DFT results

crystal & method & remark & E$_{th}$ (thermochemical, 0 K) [eV] \\
\hline
gas-phase dissociative ionization e⁻ + BH2(NHtBu) → BH(NHtBu)⁺ + H + 2 e⁻ & ωB97M-V//ωB97X-D3(BJ) & not checked against measurements & 10.61 \\